DFT results

| formula | space group | system | theory | calculated band gap [eV] |
|---|---|---|---|---|
| Ta8Nb2B5 | C2/m | with the lattice vectors of Ta8Nb2C5 | GGA-PBEsol | 0.00 |
| Ag3Zn2 | R-3m | - | GGA-PBE | 0.00 |